Simulation summary

HSE06 predicts that monoclinic Al1 Ga1 Lu2 O6 in P21/c has a calculated electronic band gap of 6.70 eV.
r2SCAN+rVV10 predicts that trigonal cobalt(II) chloride (CoCl2) in P-3m1 has an enthalpy of formation of -1.07 eV per atom. Measurements on CoCl2 (hexagonal, R-3m) find a formation enthalpy of -312.5 kJ/mol, or -1.08 eV/atom (298 K).
r2SCAN+U gives monoclinic Cr2 Cs1 F5 in C2/c a total magnetic moment per atom of 0.00 μB/atom.
r2SCAN+rVV10 gives orthorhombic bromine monochloride (BrCl) in Pbam a cell volume per atom of 28.6 Å3/atom.
DD-r2SCANH with spin-orbit coupling gives tetragonal As1 Li2 Na1 O4 in I-42m a DD-r2SCANH minimum direct gap minus fundamental gap of 0.15 eV.
HSE06 predicts that orthorhombic Cs2 F5 Hg1 Rb1 in Ima2 has a calculated Eg^dir of 3.67 eV.
r2SCAN gives monoclinic Li11 N5 Ni2 in Cm a total magnetic moment per atom of 0.00 μB/atom.
r2SCAN+rVV10 predicts that cubic spinel MgV2O4 has a total magnetic moment per atom of 0.00 μB/atom.